DFT results

Crystal  System  Functional  Remark  Result
Si–Si bond cleavage in the silicon cluster model SiH(SiH3)(OH)-SiH3 by OH⁻ in the presence of N(CH3)4⁺ in aqueous solution  explicit solvation by 3 extra waters, 1 molar etchant in preassociated form, associative channel  ωB97M-V/SMD//B3LYP-D4  this method missed its lab check  reactant complex (RC) electronic energy relative to infinitely separated reactants -85.0 kJ/mol; electronic energy of the first transition state (Si–O bond formation with hydrogen transfer) with respect to the isolated reactants -24.9 kJ/mol; electronic energy of intermediate 1 (adduct) referenced to the infinitely separated reactants -60.6 kJ/mol; second-transition-state electronic energy ΔE measured from the isolated reactants (Si–Si bond scission) -67.3 kJ/mol; Eel(INT2, bond cleaved, new group on the center) − Eel(separated reactants) -75.9 kJ/mol; TS3 electronic energy (H transfer, vs. free reactants) -63.1 kJ/mol
the aqueous oxidation of the Ge-Si bond of Ge(SiH3)3-SiH3 (a cluster model of SiGe) by H2O2 with HCl  3 further explicit waters, etchant at 1 mol/L, its parts already together, one-step oxidation  ωB97M-V/SMD//B3LYP-D4  this method missed its lab check  reactant complex (RC) electronic energy relative to infinitely separated reactants -20.5 kJ/mol; electronic energy of the transition state relative to the separated reactants (Ge-O forms, Si-O forms, Ge-Si breaks, O-O breaks and H transfer) 83.9 kJ/mol; Eel(product complex) − Eel(separated reactants) -465.0 kJ/mol
reaction of the F⁻ anion with Ti(OH)3–OTi(OH)3 (model compound for TiO2) that cleaves the Ti–O linkage in water  with 4 extra explicit water molecules and 1 M etchant, route where the new group first attaches to the metal  ωB97M-V/SMD//B3LYP-D4  this method missed its lab check; includes the metal's uptake of water; the metal may hold too few waters; forms with a further bridge, which can be much lower, were left out  reactant complex (RC) electronic energy relative to infinitely separated reactants -78.9 kJ/mol; electronic energy of the first transition state (Ti-F bond formation) relative to the separated reactants -77.7 kJ/mol; ΔEel of the intermediate vs. separated reactants (scissile bond intact, new non-aqua ligand on the metal) -117.1 kJ/mol; ΔE_elec of the Ti–O bond-breaking transition state TS2 vs. separated reactants -76.4 kJ/mol; Eel(product complex) − Eel(separated reactants) -83.7 kJ/mol
the aqueous cleavage of the Si-Si bond of SiH(SiH3)2-SiH3 (a cluster model of silicon) by OH⁻  6 further explicit waters, etchant at 1 mol/L, associative path  ωB97M-V/SMD//B3LYP-D4  this method missed its lab check  reactant complex (RC) electronic energy relative to infinitely separated reactants -19.6 kJ/mol; electronic energy of the first transition state (Si-O bond formation) relative to the separated reactants -10.3 kJ/mol; electronic energy of intermediate 1 (adduct) referenced to the infinitely separated reactants -27.7 kJ/mol; second-transition-state electronic energy ΔE measured from the isolated reactants (Si–Si bond scission) -0.6 kJ/mol; Eel(INT2, bond cleaved, new group on the center) − Eel(separated reactants) -10.8 kJ/mol; TS3 electronic energy (H transfer, vs. free reactants) -2.1 kJ/mol
the aqueous cleavage of the Hf-O bond of Hf(OH)F2-OHf(OH)3 (a cluster model of HfO2) by H3PO4  3 further explicit waters, etchant at 1 mol/L, a path on which the metal first binds the new group  ωB97M-V/SMD//B3LYP-D4  this method missed its lab check; includes the metal's uptake of water; the metal may hold too few waters; forms with a further bridge, which can be much lower, were left out  reactant complex (RC) electronic energy relative to infinitely separated reactants -194.2 kJ/mol; electronic energy of the first transition state (Hf-O bond formation) relative to the separated reactants -178.9 kJ/mol; ΔE_elec(separated reactants → IM1, bond unbroken, new metal-bound group other than H2O) -248.0 kJ/mol; electronic energy of the second saddle point (H transfer) relative to the separated-reactant asymptote -213.0 kJ/mol; electronic energy of IM2 (uncleaved, with a new non-water group attached to the metal) relative to the sum of the isolated reactant energies -209.7 kJ/mol; Eel(product complex) − Eel(separated reactants) -215.7 kJ/mol
aqueous oxidation of the Si-Si bond of Si(OH)3-SiH2BH3⁻ (a cluster model of boron-doped silicon) by peracetic acid  3 extra explicit H2O, [etchant] = 1 M, multistep oxidation pathway  ωB97M-V/SMD//B3LYP-D4  this method missed its lab check  reactant complex (RC) electronic energy relative to infinitely separated reactants -51.7 kJ/mol; electronic energy of the first transition state (Si-O bond formation) relative to the separated reactants 11.5 kJ/mol; electronic energy of intermediate 1 (adduct) referenced to the infinitely separated reactants 9.7 kJ/mol; electronic energy of the second saddle point (H transfer) relative to the separated-reactant asymptote 8.9 kJ/mol; Eel(INT2, adduct) − Eel(separated reactants) -10.6 kJ/mol; electronic energy of the third transition state relative to the separated reactants (Si-O forms, Si-Si breaks, O-O breaks and 2 H transfers) 14.5 kJ/mol
aqueous-phase rupture of the Si–O linkage in Si(OSiH3)(OH)F-OSiH3, a cluster mimicking SiO2, by a pair of HF molecules  explicit solvation by 3 extra waters, 1 molar etchant in preassociated form, associative channel  ωB97M-V/SMD//B3LYP-D4  this method missed its lab check  reactant complex (RC) electronic energy relative to infinitely separated reactants -42.2 kJ/mol; electronic energy of the first transition state (Si-F bond formation) relative to the separated reactants -27.8 kJ/mol; electronic energy of intermediate 1 (adduct) referenced to the infinitely separated reactants -47.4 kJ/mol; relative electronic energy of TS2 (3 H transfers, separated reactants as zero) -23.8 kJ/mol; Eel(INT2, adduct) − Eel(separated reactants) -30.9 kJ/mol; E_elec(TS3, Si–O cleavage) − ΣE_elec(isolated reactants) -27.6 kJ/mol
Si–Si bond rupture on H₂O attack in aqueous medium (silicon represented by the cluster Si(OH)3–SiH(SiH3)2)  associative route in pure H₂O, 3 explicit waters in addition to the reactants  ωB97M-V/SMD//B3LYP-D4  this method missed its lab check  reactant complex (RC) electronic energy relative to infinitely separated reactants -46.4 kJ/mol; electronic energy of the first transition state (Si-O bond formation) relative to the separated reactants -1.3 kJ/mol; electronic energy of intermediate 1 (adduct) referenced to the infinitely separated reactants -8.1 kJ/mol; SCF energy of TS2 relative to the separated reactants, Si-Si bond rupture with H transfer 25.5 kJ/mol; Eel(INT2, bond cleaved, new group on the center) − Eel(separated reactants) -4.0 kJ/mol; TS3 electronic energy (H transfer, vs. free reactants) 3.9 kJ/mol
aqueous-phase oxidation of the Ge-Ge bond of GeH(GeH3)2-GeH3 (Ge cluster model) by H2O2 + HCl  one-step oxidation mechanism, with 3 additional explicit waters, etchant as a preformed complex at 1 M  ωB97M-V/SMD//B3LYP-D4  this method missed its lab check  reactant complex (RC) electronic energy relative to infinitely separated reactants -25.2 kJ/mol; Eel(product complex) − Eel(separated reactants) -391.4 kJ/mol
the aqueous cleavage of the Si-O bond of Si-OH at a corner of the cube Si8O12, whose other corners bear H (a cluster model of SiO2) by F⁻  3 further explicit waters, etchant at 1 mol/L, associative path  ωB97M-V/SMD//B3LYP-D4  this method missed its lab check  reactant complex (RC) electronic energy relative to infinitely separated reactants -56.0 kJ/mol; electronic energy of the first transition state (Si-F bond formation) relative to the separated reactants -32.8 kJ/mol; electronic energy of the intermediate (IM, adduct) relative to the separated-reactant asymptote -57.5 kJ/mol; ΔE_elec of the Si–O bond-breaking transition state TS2 vs. separated reactants 45.7 kJ/mol; Eel(product complex) − Eel(separated reactants) 34.2 kJ/mol
the aqueous cleavage of the Si-N bond of Si(OH)F2-NHSiH3 (a cluster model of silicon nitride) by HF2⁻ with NH4⁺  3 further explicit waters, etchant at 1 mol/L, its parts already together, associative path  ωB97M-V/SMD//B3LYP-D4  this method missed its lab check  reactant complex (RC) electronic energy relative to infinitely separated reactants -43.3 kJ/mol; electronic energy of the first transition state (Si-F bond formation) relative to the separated reactants -41.3 kJ/mol; electronic energy of intermediate 1 (adduct) referenced to the infinitely separated reactants -72.8 kJ/mol; relative electronic energy of TS2 (2 H transfers, separated reactants as zero) -46.7 kJ/mol; Eel(INT2, adduct) − Eel(separated reactants) -87.1 kJ/mol; Eel(TS3, Si–O forming) − Eel(separated reactants) -68.6 kJ/mol
cleavage of the Si–O bond by H3PO4 in water for the Si(OH)3-OSi(OH)3 cluster model of SiO2  6 additional explicit water molecules, 1 M etchant, associative mechanism  ωB97M-V/SMD//B3LYP-D4  this method missed its lab check  reactant complex (RC) electronic energy relative to infinitely separated reactants -80.4 kJ/mol; electronic energy of the first transition state (Si-O bond formation) relative to the separated reactants -35.7 kJ/mol; electronic energy of the intermediate (IM, adduct) relative to the separated-reactant asymptote -45.1 kJ/mol; electronic energy ΔEel of the second TS (H transfer with rupture of the Si–O bond) referenced to the infinitely separated reactants -12.6 kJ/mol; Eel(product complex) − Eel(separated reactants) -61.6 kJ/mol